DFT results

r²SCAN run on Mn-Fe compound Mn2Fe in Cmcm finished: net magnetic moment μ = 0.82 μB per atom